Computed values

Formula & Symmetry & Case & Functional & Remark & Result \\
\hline
AgCNSe & Pnnm & (010) biaxial strain, ε = -2.4% & SevenNet-l3i5 (machine-learned potential) & - & strain energy 1.773 meV per atom; ⟨σ∥⟩ (tension positive) -0.505 GPa \\
La3Ni2N3P2 & I4/mmm & - & PBEsol & without LO-TO splitting & highest Γ-point phonon frequency 794 1/cm \\
Fe2Ni9Ge & P4/mmm & - & r2SCAN & - & cell parameter a 3.523 Å; lattice parameter c 10.57 Å; density ρ 9.022 g/cc; ⟨dNN⟩ 2.478 Å \\
NbW3S3Se5 & P3m1 & at 3 GPa & r2SCAN+D3(BJ) & - & mean density of states in a window of roughly ±0.4 eV centred on EF 0.213 states/eV per atom \\
K2MgZrSe3S & C2/m & C2/m order with 44% unlike pairs & HSE06 & - & density ρ 3.767 g/cc; ⟨dNN⟩ 2.782 Å; cell parameter a 13.70 Å; b-axis lattice constant 7.936 Å; lattice parameter c 8.773 Å; angle between the a and c axes of the conventional cell 121.2 degrees \\
H4MnO2Cl2 & C2/m & -1.5% uniaxial strain along [001] & r2SCAN & not the ground state; doubtful & electron effective mass m* 1.93 mₑ \\
PdCoSn & P4/nmm & - & r2SCAN & doubtful: this method may have relaxed the cell to another structure than the given one & net magnetization 0.65 μB per atom \\
ordered Mg0.25Hg0.5Zn0.25Te & P-4m2 & - & HSE06 & - & cell parameter a 4.550 Å; lattice parameter c 12.86 Å; density ρ 6.248 g/cc; ⟨dNN⟩ 2.763 Å; minimum first-shell coordination distance d_min of Hg 2.831 Å; d_max from Hg to its first coordination shell 2.833 Å \\
RbRuO3 & R-3m & - & MACE-MPA-0 (machine-learned potential) & - & formation enthalpy -1.27 eV/atom \\
CaZn2O3 & Immm & - & rigid-ion Morse (force field) & without LO-TO splitting & highest Γ-point phonon frequency 698 1/cm \\
MgPt2Si2 & Cmcm & using the MgNi2Si2 cell parameters & PBEsol & - & calculated band gap 0.00 eV \\
Co2B3 & P63/mmc & - & WC & - & mean density of states in a window of roughly ±0.2 eV centred on EF 0.481 states/eV per atom \\
ordered Ni3In0.5Al0.25Ga0.25 & I4/mmm & (001) biaxial strain, ε = -0.8% & PBEsol & - & mean atomic volume 11.7 Å3/atom \\
Zr6CuP2 & P-62m & - & PET-MAD-S 1.6 (machine-learned potential) & - & formation enthalpy -0.82 eV/atom \\
Cs2H2SSe & P-1 & P-1-type order, 100% pairs of dissimilar atoms & PET-OMAD-S (machine-learned potential) & - & bulk modulus K 11 GPa \\
Be2BO3H & R-3c & (0001) biaxial strain, ε = +1.5% & PET-OMat-S+D3(BJ) (machine-learned potential) & - & mean atomic volume 9.7 Å3/atom \\
KNiO6I & P312 & -1.2% strain applied along the [0001] axis & LDA & - & electron effective mass m* 2.71 mₑ \\
SrAuAl2Ge & I4mm & - & PBEsol & - & mean density of states in a window of roughly ±0.2 eV centred on EF 0.251 states/eV per atom \\
ordered PuAs0.75P0.25 & Pm-3m & (001) biaxial strain, ε = +0.5% & r2SCAN & doubtful: the cells may be in different spin or electronic states, so their differences needn't come from the stated change & mean density of states in a window of roughly ±0.2 eV centred on EF 0.869 states/eV per atom; spin polarisation near the Fermi level 98.79 %; largest local magnetic moment (spin contribution) 4.758 μB; strain energy -6.503 meV per atom \\
CoAu5In2Bi2 & P3m1 & - & PBEsol & - & mean atomic volume 21.2 Å3/atom \\
Cu2CdSiTe4 & Ama2 & - & LAK & - & calculated band gap 0.77 eV \\
K2NiH4 & I4/mmm & +2.25% [001]/[100] shear strain & r2SCAN & - & strain energy 0.238 meV per atom; shear stress component 0.189 GPa \\
CaTcF6 & R-3 & (0001) biaxial strain, ε = -2% & LDA & doubtful: the average over energy may be far from the value at the Fermi level itself, and can even change the other way & mean density of states in a window of roughly ±0.2 eV centred on EF 1.853 states/eV per atom \\
MgCd2Sc6In3 & C2/m & - & r2SCAN+SOC & - & mean density of states in a window of roughly ±0.4 eV centred on EF 0.725 states/eV per atom \\
CuAlF5 & Immm & - & r2SCAN & - & mean atomic volume 11.3 Å3/atom \\
BaMnSb2O8 & C2/m & spin spiral with a rotation angle of 120° & HSE06 & - & largest local magnetic moment (spin contribution) 2.936 μB; relative total energy (ferromagnetic start = 0) -1.208 meV per Mn atom \\
CaAl2Se2S2 & P-4 & - & HSE06 & - & calculated band gap 4.57 eV \\
Fe4ZnGa3 & R-3m & -2.4% strain applied along the [1-100] axis & PET-OMat-S (machine-learned potential) & - & mean atomic volume 12.7 Å3/atom \\
Ga2AlB2As5 & P1 & - & rSCAN & doubtful: it includes the strain energy of another functional's geometry & formation enthalpy -0.21 eV/atom \\
Ni2Se3 & R-3 & - & r2SCAN+rVV10 & - & calculated band gap 0.00 eV \\
Eu2NiHg10 & I4/mmm & - & PBE+U & - & largest local magnetic moment (spin contribution) 6.760 μB \\
SrTaNO2 & Pmc21 & -1% strain applied along the [010] axis & HSE06 & - & mean atomic volume 13.1 Å3/atom \\